Calculated properties

Task: estimate the r2SCAN on r2SCAN+rVV10 geometries result for a surface Ta atom (bonded to 10 Ta, and to O of the adsorbate; 0.1 Å above the adsorbate-free surface's top heavy atom; Ta-Ta 2.85 to 3.39 Å, Ta-adsorbate O 2.09 Å) beside intact adsorbed hexafluoroacetylacetone (enol) on bare Ta(110) slab (surface coverage 0.81 nm⁻²).
Answer: net Bader charge of the tantalum atom in the ground state 0.41 e and QTAIM charge of Ta in the presence of the core hole, including the hole's charge -0.29 e

Task: estimate the r2SCAN on r2SCAN+rVV10 geometries result for a surface Ta atom (bonded to 5 N and H, and to C of the adsorbate; 0.7 Å below the adsorbate-free surface's top heavy atom) beside intact adsorbed Pt(MeCp)Me3 on bare cubic TaN(100), distorted (coverage 0.65 per nm²) (remark: the thin slab distorts; the surface is metastable, as it has a lower form; partly dissociated, with a bond stretched by over 18%).
Answer: net Bader charge of the tantalum atom in the ground state 1.89 e and QTAIM charge of Ta in the presence of the core hole, including the hole's charge 1.39 e